First-principles data

Q: What does r²SCAN give for H6 Mg1 Sr2 [P-3m1, trigonal] (remark: doubtful: two programs disagree under PBEsol)?
A: The onset energy of strong light absorption (abs. coeff. 10/μm) is 4.127 eV.

Task: estimate the TASK result for neutral Ge on the Sn site (Ge_Sn) in Ge1 Hf1 O8 Sn2 [Immm, orthorhombic] (24-atom cell).
Answer: onset energy of strong light absorption (abs. coeff. 10/μm) 5.205 eV, reflectivity R(λ = 589 nm) 10.03 %, refractive index at a wavelength of 589 nm 1.927, Im(ñ) at 589 nm 0.000, refractive index at a wavelength of 193 nm 2.186 and Im(ñ) at 193 nm 0.414

Q: What does M06-SX give for Mg4 Se3 Te1 [Pm-3m, cubic]?
A: The onset energy of strong light absorption (abs. coeff. 10/μm) is 4.277 eV, the reflectivity R(λ = 589 nm) is 19.31 %, the refractive index at a wavelength of 589 nm is 2.568, the Im(ñ) at 589 nm is 0.000, the refractive index at a wavelength of 193 nm is 2.438 and the Im(ñ) at 193 nm is 2.585.

Q: What does HSE give for rocksalt cadmium sulfide [Fm-3m, cubic]?
A: The onset energy of strong light absorption (abs. coeff. 10/μm) is 3.450 eV, the reflectivity R(λ = 589 nm) is 23.42 %, the refractive index at a wavelength of 589 nm is 2.876, the Im(ñ) at 589 nm is 0.000, the refractive index at a wavelength of 193 nm is 1.638 and the Im(ñ) at 193 nm is 1.872.
When CdS (phase not stated) is measured, the refractive index is 2.5 (average over directions).